Simulation summary

Zn3PdAg (space group C2/c), at 5 GPa / r2SCAN / lattice constant a 4.580 Å / lattice constant b 13.86 Å / lattice constant c 4.683 Å / density 9.637 g/cm³ / mean distance to the nearest neighbour 2.623 Å / shortest distance from Zn to its first shell of neighbours 2.595 Å
Ge2SnS2Te (space group P3m1) / PBEsol / lattice constant a 3.991 Å / lattice constant c 10.00 Å / density 5.485 g/cm³ / mean distance to the nearest neighbour 2.721 Å
Tl2Ga2Se3Te (space group R3m), +2.4% biaxial strain in the (0001) plane / r²SCAN+D3(BJ) / lattice constant a 4.117 Å / lattice constant c 48.91 Å / density 6.334 g/cm³ / mean distance to the nearest neighbour 2.623 Å / shortest distance from Tl to its first shell of neighbours 2.713 Å / longest distance from Tl to its first shell of neighbours 2.841 Å
CuGaW2O6 (space group R3) / r2SCAN / lattice constant a 4.848 Å / lattice constant c 15.38 Å / density 9.500 g/cm³ / mean distance to the nearest neighbour 1.962 Å / shortest distance from W to its first shell of neighbours 2.036 Å / longest distance from W to its first shell of neighbours 2.088 Å